Computed values

Formula & Space group & Theory & Intensity reflection coefficient at 450 nm [%] & Intensity reflection coefficient at 550 nm [%] & Intensity reflection coefficient at 633 nm [%] & Intensity reflection coefficient at 650 nm [%] \\
\hline
AuPdZr2 & No. 123 & r2SCAN & 43 & 59 & 72 & 73 \\
PtTaTi2N & No. 123 & r2SCAN & 52 & 52 & 54 & 53 \\
Bi2InMg9 & No. 123 & r2SCAN & 76 & 71 & 70 & 69 \\
In4Pd2MgSr & No. 38 & r2SCAN & 57 & 61 & 62 & 63 \\
La2Sr & No. 164 & r2SCAN & 60 & 62 & 63 & 63 \\
In4Sn5 & C2/m & r2SCAN & 87 & 86 & 82 & 81 \\
Al6Zn2Ca & No. 123 & r2SCAN & 78 & 76 & 78 & 78 \\
mooihoekite Fe9Cu9S16 & - & r2SCAN & 41 & 49 & 46 & 46 \\